Simulation summary

Compound  Method  Correction by diffusion Monte Carlo to the cohesive energy [eV per atom]
gahnite (zinc aluminate)  diffusion Monte Carlo on cohesion (with LDA's fixed nodes, against r2SCAN)  -0.08